First-principles data

Q: What does harmonic transition-state theory on r2SCAN+rVV10//rev-vdW-DF2 give for dissociation of adsorbed WOI2 into WI2* and O* on Si-terminated t-WSi2(112) (tetragonal) (remark: the same calculation in rev-vdW-DF2 missed its lab check on barriers; the surface itself rearranges; the saddle has no imaginary mode on a rigid slab; the barrier may be too low, as DFT didn't follow the whole path)?
A: The log10 of the forward rate coefficient in s⁻¹ at 200 °C is 6.4, the log10 of the forward rate coefficient in s⁻¹ at 300 °C is 7.5, the log10 of the forward rate coefficient in s⁻¹ at 400 °C is 8.3 and the log10 kb (s⁻¹ per site, unit coverages) at 300 °C is 1.4.

Q: What does RPBE on rescaled rev-vdW-DF2 geometries give for substitutional Br at the Al site 2.2 Å below the Al/Ir-terminated IrAl(110) surface (remark: the same calculation in rev-vdW-DF2 missed its lab check on pure metals)?
A: The substitution energy ΔE_sub (Br source: HBr gas minus 0.5 H2, Al sink: solid Al) is 6.69 eV and the segregation energy ΔE_seg referenced to a like site 4.4 Å beneath the surface (negative values favour this site) is -0.87 eV.

Q: What does RPBE//rev-vdW-DF2 give for an adsorbate layer of CHC on Mo3Si(110) with Si termination (1.35 nm² surface supercell) (remark: not checked against measurements)?
A: The average formation energy per adsorbate at a coverage of 0.7 nm⁻², relative to gas-phase CH4 and H2 is 3.57 eV, the average formation energy per adsorbate at a coverage of 3.0 nm⁻², relative to gas-phase CH4 and H2 is 3.51 eV, the average formation energy per adsorbate at a coverage of 4.4 nm⁻², relative to gas-phase CH4 and H2 is 3.55 eV and the average formation energy per adsorbate at a coverage of 5.9 nm⁻², relative to gas-phase CH4 and H2 is 3.58 eV.

Task: estimate the ωB97X-D3(BJ) result for the gas-phase ligand exchange SiH2Cl2 + SiH2Cl2 → SiHCl3 + SiH3Cl.
Answer: ΔS_rxn at 298 K and 1 bar -8.9 J/(mol K) and ΣZPE(products) − ΣZPE(reactants) -1.6 kJ/mol

Task: estimate the DFT (PBEsol) result for the band of the Si-F stretch of F bonded to Si (one mode per cell) on Si(111) with 100% of its topmost atoms present as Si–F (one F each) (1.2 nm² supercell) (remark: an idealized termination).
Answer: mean bond length ⟨r⟩ of the stretching bonds 1.615 Å

Task: estimate the RPBE//rev-vdW-DF2 result for the reaction acac* + H2O* → Hacac* + OH* on Ru(10-15) (Hacac: acetylacetone (enol), acac: acetylacetonate).
Answer: activation energy Ea (reference: reactants adsorbed separately) 0.79 eV

Q: What does r2SCAN+rVV10 give for a vacancy of S in free-standing monolayer WSSe (Janus 2H) (remark: such values missed their lab check)?
A: The charge-state transition level (0/-1) referenced to the VBM is 1.75 eV, the charge-state transition level (0/-1) under the CBM is 0.10 eV and the Fermi-level position of the 0/-1 charge-state transition, with the vacuum level as zero is -3.91 eV.

Task: estimate the r2SCAN+rVV10 on rev-vdW-DF2 geometries result for an ordered monolayer of the thiol C11H25NS (R-SH → RS* + ½ H2, R = 11-aminoundecyl) on adsorbate-free Cu(111) surface (remark: this kind of calculation missed its lab check; without the metal adatoms that real thiolates bind).
Answer: energetically most favorable coverage on a per-molecule basis (out of 3.64, 4.55 and 5.21) 3.64 molecules/nm²

Task: estimate the DFT (PBEsol) result for interstitial B at the Σ11 (113)[1-10] symmetric tilt grain boundary in L12 Al3Sc (one solute per 1.11 nm² of boundary area) (remark: not checked against measurements).
Answer: solute-induced change in the work of separation per solute atom in the Rice-Wang model, solute staying where cleavage leaves it (negative = embrittling) 0.40 eV

Task: estimate the harmonic transition-state theory on r2SCAN+rVV10//rev-vdW-DF2 result for RhI3_ad → RhI2_ad + I_ad on RhSi(011) (MnP-type, Si-terminated, axes b < a < c) (remark: the same calculation in rev-vdW-DF2 missed its lab check on barriers).
Answer: log10 of the forward rate coefficient in s⁻¹ at 200 °C 10.3, log10 of the forward rate coefficient in s⁻¹ at 300 °C 10.7, log10 of the forward rate coefficient in s⁻¹ at 400 °C 11.0, log10 kb (s⁻¹ per site, unit coverages) at 300 °C 6.9 and log10 of the probability of reaction per surface impingement from the gas at 300 °C 0.0

Task: estimate the CCSD(T)//ωB97X-D3(BJ) result for the gas-phase dissociation WF4Cl → WF4 + Cl (remark: not checked against measurements).
Answer: bond dissociation energy D_0 3.12 eV

Task: estimate the HSE06 on r2SCAN geometries result for an O atom (bonded to 3 In and 1 Zn at 2.04 to 2.25 Å) in amorphous multicomponent oxide with In, Ga and Zn cations in a mole ratio of 3:1:2 (sample 2, generated by quenching, no defect introduced) (remark: such values missed their lab check; a learned potential made the glass).
Answer: ¹⁷O NMR quadrupolar coupling parameter C_Q -2.94 MHz

Q: What does r2SCAN+rVV10 give for the reaction Al* + F* + SiCl4(g) → AlCl* + SiFCl3(g) at a top Al atom (originally bonded to 5 F) on fivefold-coordinated site on the α-AlF3 (01-12) surface (surface unit cell of 1.92 nm²) (remark: not checked against measurements; a state may be metastable)?
A: The energy of reaction for ligand uptake is 0.45 eV.

Q: What does LAK on r2SCAN geometries give for an O atom (bonded to 3 In and 1 Zn; to 2 In and 2 Zn without the defect; 3.58 Å from the defect) at an O vacancy holding one H (charge +1; as H on metal; the missing O was bonded to 3 In and 1 Zn; nearest metals In at 2.0 Å, In at 2.3 Å, In at 2.5 Å, Zn at 2.6 Å and Zn at 2.6 Å) in amorphous In-Zn oxide (In:Zn = 1:1) (remark: such values missed their lab check; a learned potential made the glass)?
A: The ¹⁷O NMR quadrupolar coupling parameter C_Q is -1.17 MHz.

Task: estimate the r2SCAN+rVV10 result for the reaction InCl3(CH3CN)* + 3 H* (on O) → In vacancy holding 3 H + InCl3(CH3CN)(g) at a top In atom (originally bonded to 5 O) on clean (111) surface of bixbyite In2O3 (surface unit cell of 1.78 nm²) (remark: not checked against measurements; a state may be metastable; the last uptake includes an O atom's return to its site).
Answer: ΔE_des of the etch product 2.95 eV

Task: estimate the detailed balance with unit sticking on RPBE//rev-vdW-DF2 result for CH3CHO_ads on molybdenum (110) (remark: the same calculation in rev-vdW-DF2 missed its lab check on binding energies).
Answer: log10 k_des(200 °C) in s⁻¹ 6.1, log10 k_des(300 °C) in s⁻¹ 8.1 and log10 k_des(400 °C) in s⁻¹ 9.5

Q: What does r2SCAN meta-GGA give for a Ga atom (bonded to 4 O; 2.05 Å from the defect) at an O vacancy (charge +2; the missing O was bonded to 2 In, 1 Ga and 1 Zn; nearest metals Ga at 2.1 Å, In at 2.4 Å, Zn at 2.6 Å, In at 2.8 Å and Zn at 3.2 Å) in am-InGaZnO4 (remark: not checked against measurements; a learned potential made the glass; includes a lasting rearrangement of the glass; without the cell's charged background, about 0.2 eV higher per unit of positive charge; with the core hole its sign may differ)?
A: The initial-state Ga 1s binding energy relative to the average for gallium in the defect-free film is 0.13 eV and the Ga 1s binding energy shift without final-state effects, relative to the same atom in the absence of the defect is 0.18 eV.

Q: What does HSE06 on r2SCAN geometries give for a Ga atom (bonded to 4 O; 3.60 Å from the defect) at an O vacancy (charge 0; the missing O was bonded to 3 Ga; nearest metals Ga at 1.4 Å, Ga at 1.6 Å, Ga at 2.1 Å, Ga at 2.8 Å and Ga at 3.4 Å) in amorphous multicomponent oxide with In, Ga and Zn cations in a mole ratio of 1:4:1 (remark: such values missed their lab check; a learned potential made the glass)?
A: The ⁷¹Ga QCC (C_Q) is -17.8 MHz.

Q: What does PBEsol + Boltzmann transport with a constant relaxation time give for NiAs-type RhBi (geometry optimized at the r²SCAN level) (remark: the same calculation in r2SCAN missed its lab check on Hall coefficients for a constant mean free path; the lattice has imaginary phonons at 295 K in one or more functionals; the mean Hall coefficient's sign depends on the scattering that is assumed)?
A: The ordinary RH (B ∥ a, B → 0, 295 K) is 0.392 ×10⁻¹⁰ m³/C, the ordinary Hall coefficient R0 in the low-field limit (T = 295 K, H ∥ c, negative for electrons) is 1.09 ×10⁻¹⁰ m³/C and the ordinary ⟨RH⟩ (295 K, B → 0, orientation average) is 0.623 ×10⁻¹⁰ m³/C.

Q: What does HSE06 at r2SCAN's lattice give for Si_Al-H_i in sapphire (Al2O3) (charge -1, C3 symmetry, local vibrational mode: the highest of 2, mainly a stretch of Si-H) (remark: rough, as the stretch pulls hard on its neighbours)?
A: The harmonic vibrational frequency is 2848 cm^-1.

Task: estimate the ωB97M-V/SMD//B3LYP-D4 with no outer waters result for aqueous [HfCl(OH)3(H2O)2] (distorted octahedral, singlet).
Answer: Wiberg index W_Hf–Cl 0.62, minimum Hf–OH Wiberg bond order 0.81, greatest Wiberg bond index from Hf to a hydroxido ligand 0.88 and WBI(Hf–OH₂) 0.30

Task: estimate the RPBE on rescaled r2SCAN geometries result for a free-standing 0.68 nm thick (110) film of cubic Ir [Fm-3m] (5 atomic layers thick, top surface covered by an ordered oxygen overlayer at 9.5 atoms nm⁻²) (remark: this method missed its lab check on elements' work functions).
Answer: work function Φ averaged over both faces 5.88 eV

Q: What does ωB97M-V/SMD//B3LYP-D4 give for the intermediate in the aqueous cleavage of the Si-C bond of Si(OH)3-CH2NH2 (a cluster model of a low-k film, as made or after a plasma) by F⁻ (3 further explicit waters, etchant at 1 mol/L, associative path; at this point: adduct)?
A: The Si(central)–C(leaving) Wiberg index is 0.60, the q_IAO(central Si) is 1.78 e, the charge of the departing C atom in the intrinsic atomic orbital basis is -0.58 e and the Si-F Wiberg bond order (new bond) is 0.42.

Task: estimate the PBE0-D3(BJ) result for the gas-phase reaction Ga(tBu)3 → Ga(tBu)2 + tBu.
Answer: reactant Ga-C distance to the leaving group 2.016 Å, summed Wiberg-Mayer bond order to the departing ligand 0.81, relaxed stretching force constant of the bond being broken 185 N/m, total Bader charge of the departing ligand in the reactant complex -0.41 e and unrelaxed electronic dissociation energy 292 kJ/mol